DFT results

| Compound | Symmetry | Case | Functional | Result |
|---|---|---|---|---|
| AlIn₂N₃ | Cmc2₁, orthorhombic | (100) in-plane biaxial strain of -2.4% | revPBE+D3(BJ) | electron effective mass 0.15 electron masses |
| Mo3Mn3IrPd | Pm | - | PET-OMat-S (machine-learned potential) | lowest optical phonon at the zone centre (negative if imaginary) 84.89 cm⁻¹ |
| Al₂Sn | P-3m1, trigonal | - | PBEsol | formation energy 0.16 eV per atom |
| MoCo₆Cd₄O₁₆ | Fmm2, orthorhombic | - | PBE+U | volume 16.4 Å³ per atom |